First-principles data

Al3P2As (space group No. 44), at p = 3 GPa by PET-OMat-S (machine-learned potential) => mean lattice thermal conductivity at 300 K 43.34 W/(m K), mean lattice thermal conductivity at 300 K with a single isotope of each element 43.34 W/(m K)